Simulation summary

We ran GGA-PBEsol on monoclinic Se7 Y2 Zr2 (C2/m) and found that its volume is 31.2 A^3/atom.

We ran BLYP+D3 on monoclinic Al1 In3 Sb4 (Cm) and found that its volume is 35.5 A^3/atom.